Computed values

| Crystal | Symmetry | Theory | Result |
|---|---|---|---|
| quadruple perovskite Cu3O12Sn4Sr | - | r2SCAN+U | theoretical Kane energy of the transition across the least direct gap 0.00 eV; theoretical height of the onset of absorption above the band gap 0.82 eV; birefringence at 589 nm 0.000; refractive index at 589 nm 2.26 |
| BaGa2S6Si | P1, triclinic | r2SCAN | theoretical Kane energy of the transition across the least direct gap 0.13 eV |
| NaS2Sb | C2/m, monoclinic | r2SCAN | theoretical Kane energy of the transition across the least direct gap 4.90 eV |
| O5PaTa | Pbcm, orthorhombic | r2SCAN | theoretical Kane energy of the transition across the least direct gap 0.01 eV |